Q: What does r²SCAN give for GdPtGa [P-62m, No. 189]?
A: The formation energy is -1.12 eV per atom.

Q: What does PBE give for RaS [Fm-3m]?
A: The formation energy is -1.96 eV per atom.

Q: What does HSE06 give for LiI [F-43m, No. 216]?
A: The formation energy is -1.32 eV per atom.
In the lab, LiI (Fm-3m) shows a formation enthalpy of -64.8 kcal/mol (single crystal, 298 K).

Q: What does r²SCAN give for ordered Sn0.1Ge0.9 [I-4, No. 82]?
A: The formation energy is 0.02 eV per atom.